Simulation summary

1. Ga on As's site near the interface of Al2O3 on As-terminated GaAs(001), 6.5 Å into the GaAs from interface 2, the lower As-terminated (001) face of GaAs against Al2O3, at a site bonded to 4 Ga: HISS (remark: one site in one model; the same calculation in HSE06 missed its lab check) (-1/-2) charge transition level above the VBM of GaAs 0.96 eV